Computed values

[PET-MAD-S 1.6 (machine-learned potential)] Cu2GaBS4 (I-4): formation energy from the elements = -0.60 eV/atom
[PBE] GaBNP (R3m): formation energy from the elements = -0.42 eV/atom
[r²SCAN] Te4Se5 (P1) (remark: doubtful: it includes the strain energy of another functional's geometry): formation energy from the elements = 0.02 eV/atom
[PBEsol] lacunar spinel GaTa4Se8: formation energy from the elements = -0.77 eV/atom